Simulation summary

* FePd3B4 (space group Cm, No. 8): GGA-PBEsol average Pd-site bond length (7 nearest neighbors) 2.373 angstrom
* Mg4CdPdAs4 (space group Pm, No. 6): GGA-PBEsol average Pd-site bond length (7 nearest neighbors) 2.662 angstrom
* Fe2NiPdB4 (space group Pm, No. 6): GGA-PBEsol average Pd-site bond length (7 nearest neighbors) 2.233 angstrom
* FeCo2PdB4 (space group Pm): GGA-PBEsol average Pd-site bond length (7 nearest neighbors) 2.246 angstrom